Within r2SCAN, GdMnTeO6 in C2/c is found to have a ρ_calc of 6.32 g cm⁻³, a decomposition energy (negative if stable) of 22 meV atom⁻¹ and a crystal binding energy relative to isolated atoms of 5.14 eV per atom.
BaB₂S₃O₁₃ in No. 62 was studied in r2SCAN, where its ρ_calc equals 3.20 g cm⁻³, its decomposition energy (negative if stable) equals -27 meV atom⁻¹ and its crystal binding energy relative to isolated atoms equals 5.16 eV per atom.
the Ti₂FeSi₂ (201̄) surface in No. 12 was studied in r2SCAN, where its ΔE_ads(OH) at the r²SCAN level equals -1.41 eV, its DFT-r2SCAN adsorption energy of atomic chlorine equals -2.01 eV and its r²SCAN adsorption energy difference ΔE_Cl − ΔE_OH equals -0.602 eV.
Hf₃Pd₂PtGa₃ in No. 174 was studied in r2SCAN, where its enthalpy of formation equals -0.9 eV per atom.
AgBSe₂ in No. 9 was studied in r2SCAN+rVV10, where its ρ_calc equals 6.13 g cm⁻³ and its crystal binding energy relative to isolated atoms equals 3.85 eV per atom.
Ag₂Pt₃IrSe₈ in No. 166 was studied in r2SCAN+rVV10, where its enthalpy of formation equals -0.3 eV per atom.
Within the study of a defect (r2SCAN, against HSE06's band edges), interstitial Ni in 2H-SiC in P63mc is found to have an E_f(defect) at EF = (EV + EC)/2 for the most favorable chemical potentials of 4.86 eV and a midgap interstitial formation energy E_form relative to the elemental phase of 4.37 eV.
Within r2SCAN, the (010) surface of La5Ge6 in Cmmm is found to have a γ_surf of 0.7 J/m2.